Computed values

We ran SOGGA on K3AlF6 in Fm-3m (started as Immm) and found that its volume per atom is 15.7 Å³ per atom.
We ran DFT-LDA on Ta2WAl in No. 123 and found that its lowest optical phonon frequency at Γ (imaginary shown as negative) is 118.7 cm⁻¹.
When Cr2SSe2 in R-3m is calculated with r2SCAN+rVV10 (remark: doubtful: it includes the strain energy of another functional's geometry), the E_form is -0.87 eV atom⁻¹.
We ran SevenNet-0 (machine-learned potential) on Mo2WN in No. 194 (remark: without LO-TO splitting) and found that its highest Γ-point phonon frequency is 452 cm⁻¹.
We ran DFT (PBEsol) on CoAg2Cu2 in No. 139 (+2% biaxial strain in the (001) plane) and found that its volume per atom is 13.4 Å³ per atom.
When Pd12AuIn3 in P4/mmm is calculated with PET-OMat-S (machine-learned potential), the Voigt–Reuss–Hill shear modulus is 33.99 GPa, the E_Hill is 94.53 GPa, the elastic stiffness coefficient c11 is 163.1 GPa, the elastic stiffness coefficient c12 is 133.8 GPa, the elastic stiffness coefficient c13 is 134.9 GPa and the elastic stiffness coefficient c33 is 162.3 GPa.
We ran DFT (r2SCAN) on ordered CaS0.8Se0.2 in No. 12 (+1.5% shear strain between [001] and [010]) (remark: doubtful) and found that its average electron effective mass is 0.42 m₀.
When C6H10Cl4N4Ni in No. 2 is calculated with rVV10 (remark: without LO-TO splitting), the highest Γ-point phonon frequency is 3215 cm⁻¹.